Computed values

Q: What does r2SCAN molecular dynamics give for a recoiling As atom in AlAs (space group F-43m) (bonded to 4 Al, 144-atom cell at 0 K, kicked along [-0.08 -1 -0.75], 33° from pointing at a bonded neighbour, on a line that passes 0.6 Å from the As atom 4.0 Å ahead) (remark: not checked against measurements; from the kinematics of one head-on collision with a free atom)?
A: The minimum H ion energy to give the threshold recoil (for any lasting damage) is 855 eV, the minimum He ion energy to give the threshold recoil (for any lasting damage) is 233 eV, the minimum B ion energy to give the threshold recoil (for any lasting damage) is 102 eV, the minimum F ion energy to give the threshold recoil (for any lasting damage) is 69.4 eV, the minimum Ar ion energy to give the threshold recoil (for any lasting damage) is 49.4 eV and the minimum As ion energy to give the threshold recoil (for any lasting damage) is 44.8 eV.

Q: What does r2SCAN molecular dynamics give for the Sb knock-on in antimony telluride (tetradymite structure, PKA bonded to 6 Te, 140-atom supercell at 0 K, r2SCAN+rVV10 lattice, recoil about 3° off a bond axis, pointing away from that neighbour, 3° from the nearest bond direction, 127° from the c axis, impact parameter 0.2 Å with the Te atom 3.2 Å ahead) (remark: not checked against measurements; from the kinematics of one head-on collision with a free atom)?
A: The minimum H ion energy to give the threshold recoil (for any lasting damage) is 663 eV, the minimum He ion energy to give the threshold recoil (for any lasting damage) is 175 eV, the minimum B ion energy to give the threshold recoil (for any lasting damage) is 72.1 eV, the minimum F ion energy to give the threshold recoil (for any lasting damage) is 46.3 eV, the minimum Ar ion energy to give the threshold recoil (for any lasting damage) is 29.0 eV and the minimum As ion energy to give the threshold recoil (for any lasting damage) is 22.9 eV.

Task: estimate the r2SCAN molecular dynamics result for the N knock-on in boron nitride (space group F$\bar{4}$3m, #216) (184-atom cell, T = 0 K, struck atom bound to 4 B atoms, initial momentum tilted about 3° from [100] and 52° from the direction of a bonding partner, N atom 3.6 Å forward along the recoil axis at a lateral offset of 0.2 Å) (remark: not checked against measurements; from the kinematics of one head-on collision with a free atom).
Answer: minimum H ion energy to give the threshold recoil (for any lasting damage) 113 eV, minimum He ion energy to give the threshold recoil (for any lasting damage) 41.1 eV, minimum B ion energy to give the threshold recoil (for any lasting damage) 28.9 eV, minimum F ion energy to give the threshold recoil (for any lasting damage) 29.1 eV, minimum Ar ion energy to give the threshold recoil (for any lasting damage) 36.9 eV and minimum As ion energy to give the threshold recoil (for any lasting damage) 53.5 eV